HSE06 on r²SCAN geometries gives a Ga atom (bonded to 4 O; 2.43 Å from the defect) at interstitial H (charge +1; as a hydroxyl; nearest metals Ga at 2.4 Å, Zn at 2.5 Å, In at 2.9 Å, Zn at 2.9 Å and Zn at 3.0 Å) in low-density amorphous InGaZnO4 (5.24 g/cm³) (remark: such values missed their lab check; a learned potential made the glass; includes a lasting rearrangement of the glass) a NQCC C_Q for Ga-71 of 20.5 MHz.

rev-vdW-DF2 predicts that C2H2 adsorbed on I-precovered Rh(111) with 4.0 I atoms per nm² (slab area 1.01 × 10⁻¹⁴ cm² per cell) (remark: this method missed its lab check on clean surfaces) has a chemisorption or physisorption energy (negative if bound) of -2.24 eV and a change in adsorption energy relative to the clean surface (positive = weaker binding) of 0.62 eV.

r²SCAN+rVV10 predicts that the reaction Zn* + 2 Hdmae(g) → Zn vacancy holding 2 H + Zn(dmae)2(g) (dmae = 2-dimethylaminoethoxide) at a top Zn atom (originally bonded to 3 O) on bare (10-10) face of hexagonal wurtzite ZnO (periodic surface cell, 1.34 nm² in area) (remark: this method missed its lab check on which materials etch) has an overall reaction energy per atom removed of -0.24 eV.

rev-vdW-DF2 predicts that the band of the Ga-O stretch of OH bonded to Ga (the 3rd highest in wavenumber of 3 such; 2 modes per cell) on hydroxylated β-Ga2O3(010) surface with 5.8 terminal and 5.8 bridging OH groups per nm² (computational cell 1.4 nm² in area) (remark: not checked against measurements) has an out-of-plane IR intensity per cell of 5.4 km/mol.

transition-state theory on RPBE//r²SCAN+rVV10 predicts that the ligand transfer O* + SOCl2 → O-SOCl* + Cl*, which hands Cl to a top Si atom (originally bonded to 4 O) on amorphous SiO2 presenting 1.4 free OH per nm² (periodic surface cell, 1.45 nm² in area) (remark: not checked against measurements; one patch of a glass that a learned potential made; the barrier may be largely the molecule's release from another site; the site is in a strained three-membered ring; the surface is metastable, as it has a lower form) has a log10 of the gas-surface reaction rate per open site in s⁻¹ at 1 Torr and 150 °C, gas phase as the initial state of -22.6, a log10 of the gas-surface reaction rate per open site in s⁻¹ at 1 Torr and 250 °C, gas phase as the initial state of -18.2 and a log10 of the gas-surface reaction rate per open site in s⁻¹ at 1 Torr and 350 °C, gas phase as the initial state of -15.2.

GGA-PBEsol gives vacancy-compensated Al-doped Pca2₁ ZrO2, Al on 6.25% of cation sites and vacancies on 1.56% of O sites ((111)-oriented film, ε = -1% (biaxial), one Zr30Al2O63 special quasirandom structure, monodomain, x1 along the long cell axis, x3 along P referenced to fluorite) (remark: not checked against measurements; functionals disagree widely) an effective piezoelectric coefficient d33,f of a clamped film along the film normal of -13.26 pm/V.

HSE06-D3(BJ)//r²SCAN+rVV10 with a ωB97M-V cluster correction gives the etch step (*Ge)2GeF2 + HF(g) → (*Ge)GeF3 + *GeH (HF breaking the Ge-Ge back bond; once the site has reacted with 1 HF) on Ge(100)-(2×1), with one H on each dimer atom (1.28 nm² cell) (remark: r2SCAN+rVV10 missed its lab check on barriers) an activation barrier relative to the adsorbed reactants of 2.12 eV, an energy of the transition state with respect to the infinitely separated reactants of 1.71 eV and a backward barrier of 1.81 eV.

transition-state theory on r²SCAN+rVV10 gives aniline adsorbed on 4H-SiC(0001), with one OH on each top Si atom (0.98 nm² cell, gas at 10 Pa) (remark: not checked against measurements; on the hexagonally stacked one of this polytype's two terraces) a log₁₀ of the equilibrium fractional surface coverage of the undissociated molecule at 250 °C, reactions excluded of -7.5.

ωB97M-V//ωB97X-D3(BJ) gives gaseous GaMeI (name: iodo(methyl)gallium) (remark: not checked against measurements) an ionisation energy (vertical) of 7.72 eV, an ionization energy (adiabatic) of 6.70 eV and an electron affinity E(optimized neutral) − E(optimized anion) of 2.13 eV.

ωB97X-D3(BJ) gives gaseous MoO(SiH2ClO)ClI2 an electric dipole moment of 2.78 D.

HISS predicts that extra H atom at an interstitial site near the amorphous Al2O3/amorphous In3GaZn2O8 interface (3.2 Å from interface 1 on the amorphous Al2O3 side, bonded to 1 O when charged +1 and to 2 Al + 1 Zn when charged -1, EF at the valence-band top of amorphous In3GaZn2O8, relative to molecular H2) (remark: one site in one model; not checked against measurements) has a formation energy for a defect charge of +1 of -3.39 eV and a formation energy for a defect charge of 0 of 2.58 eV.

PBE0-D3(BJ)/SMD//B3LYP-D4 predicts that the aqueous cleavage of the Sb-O bond of Sb(OH)2-OSb(OH)2 (a cluster model of the native oxide of a III-V compound of Sb) by acid hydrolysis with H3O⁺ (associative pathway, 3 additional explicit waters, etchant concentration 1 mol/L) (remark: this method missed its lab check; probably too high, as the hydronium must stay beside the bond) has a free energy of activation ΔG_act (25 °C, max. rise from reactants or any prior minimum) of 18.2 kJ mol⁻¹ and a log10(k_Eyring/s⁻¹) per bond at 25 °C with 1 mol/L etchant of 9.6.

vdW-DF2 predicts that CoCp(CO)2 adsorbed on bare NiAl(110) (coverage 1.08 × 10¹⁴ cm⁻², molecular state) (remark: the same calculation in r2SCAN+rVV10 missed its lab check) has an E_slab+ads − E_slab − E_ads,free of -0.53 eV.

r²SCAN+rVV10 gives dicarbonyl(cyclopentadienyl)(ethyl)ruthenium adsorbed on a full inhibitor layer of acetic acid (bound by AcOH + NH2* → C2H3O2* + NH3; 4.3 per nm²) on a-Si3N4 with an areal density of 4.3 per nm² for NH2 and 4.3 per nm² for NH (1.16 nm² of surface per supercell) (remark: not checked against measurements; one patch of a glass that a learned potential made; the slab has a lower form) a molecular adsorption energy, E(surface + molecule) − E(surface) − E(molecule) of -0.84 eV.

transition-state theory on rev-vdW-DF2//r²SCAN+rVV10 predicts that the reaction MoCl5 → MoCl4* + Cl* at a full inhibitor layer of bis(dimethylamino)dimethylsilane (bound by SiMe2(NMe2)2 → SiC6H17N2* + ½ H2; 1.2 per nm²), less one molecule per cell, on clean (111) facet of Pt (10 Pa gas pressure, 1.67 nm² cell) (remark: not checked against measurements; its electronic state is in doubt; the product can fall back, so it assumes a further step that takes 1 s; with estimated vibrations) has a log10 of net reaction events per site per second at 250 °C, disregarding competing reactions of -0.9, a log10 of net reaction events per site per second at 400 °C, disregarding competing reactions of -0.5 and a log10 of net reaction events per site per second at 550 °C, disregarding competing reactions of -0.3.

RPBE//rev-vdW-DF2 gives AlH(N(CH3)3)* → Al(N(CH3)3)* + H* on Ni(111) an activation energy (Ea) relative to the adsorbed reactant state of 0.01 eV.